Computed values

With GGA-PBE, we obtain for the Sr-Mg-Bi compound Sr₂MgBi₂ [No. 36] a density of 5.63 g/cm³, an energy above competing phases of -43 meV/atom and a cohesive energy of 2.75 eV/atom.
With r²SCAN, we obtain for the Mn-Fe-Be compound Mn₄FeBe₇ [No. 164] a formation energy of -0.14 eV per atom.
Calculations on the calcium nickel manganese oxide CaNiMn₂O₅ [No. 57] with r2SCAN+U yield a formation energy of -2.13 eV per atom.
Calculations on Cs2KOsO6 [P-421m] with r²SCAN yield a formation energy of -1.44 eV per atom.
Calculations on mercuric telluride (HgTe) [No. 220] with r²SCAN yield a net magnetic moment of 0.00 μB per atom.
With r2SCAN+rVV10, we obtain for Sc₂ClF₅ [No. 10] a volume of 17.9 Å³ per atom.
Calculations on the iron indium fluoride FeInF₆ [No. 74] with r2SCAN+U yield a volume of 19.4 Å³ per atom.
With r2SCAN+rVV10, we obtain for the rubidium copper telluride RbCuTe₄ [No. 19] a net magnetic moment of 0.00 μB per atom.